First-principles data

With r2SCAN+rVV10, we obtain for Hf(NEt2)4 adsorbed on β-Si3N4(0001) with 6.0 NH2 and 6.0 NH per nm² (coverage 0.67 per nm², intact) a shortest adsorbate-surface Hf(ads)···H(surf) contact (non-bonded) of 3.36 Å, a largest change in Hf-N bond length on adsorption of 0.012 Å and a largest change in C-N bond length on adsorption of 0.012 Å.
Calculations on the gas-phase reaction InH2(NEtMe) → InH(NEtMe) + H with ωB97M(2)//PBE0-D3(BJ) (remark: not checked against measurements) yield an enthalpy of bond dissociation at 298 K of 301.3 kJ mol⁻¹.
With r2SCAN with semicore states, we obtain for an O atom (bonded to 3 Ga at 1.90 to 1.92 Å) in a-InGaZnO4 cooled at a rate of 3 × 10¹² K/s (defect-free, quenched sample 2) (remark: such values missed their lab check; a learned potential made the glass) a ¹⁷O quadrupole coupling C_Q (eQV_zz/h) of 6.30 MHz.
With r2SCAN with HSE06 band edges, we obtain for Pt on Zr's site in ZrO2 (Pca21) a lowest charge state that is stable of -4 e.
With HSE06 on r2SCAN geometries (VASP), we obtain for an interstitial helium atom at a (110)-oriented antiphase boundary in GaP (gallium(III) phosphide) (No. 216) (after sliding sideways from the ideal structure, charge 0, relative to its lowest site in the bulk) (remark: not checked against measurements) a site energy at 0.9 Å from the fault center with 3 Ga and 1 P neighbors of 0.029 eV and a segregation energy at a site with 4 gallium neighbours, 2.9 Å from the fault centre of -0.010 eV.
With HSE06, we obtain for the Cu_{Si} defect in Si2N2O (disilicon dinitride oxide) (No. 36) (charge -1, spin 1, about C1 symmetry) a net spin magnetization summed over all Cu sites of 0.99 electrons, a net spin magnetization summed over all N sites of 0.82 electrons, a net spin magnetization summed over all O sites of 0.14 electrons and a net spin magnetization summed over all Si sites of 0.06 electrons.
With optB88-vdW//rev-vdW-DF2, we obtain for RhCl(PF3)2 adsorbed on Rh(111) precovered with 3.8 NH per nm² (1.57 nm² cell) (remark: the same calculation in rev-vdW-DF2 missed its lab check on clean surfaces; it may split as it lands) an adsorbate binding energy (negative = attractive) of -3.43 eV and an E_ads − E_ads(clean surface), positive if weaker of -0.04 eV.
Calculations on tetragonal Hf0.5Zr0.5O2:Si (P42/nmc, Si at 6.25% of cations) (clamped to the polar phase's (001) plane at +1% biaxial strain, in its own lowest orientation, one quasi-random Hf15Zr15Si2O64 cell) with r2SCAN+rVV10 (remark: the tetragonal cell is distorted, and is tetragonal only on average) yield an ECN(O) of 2.9 and a d_mean(O), bond length of 2.070 Å.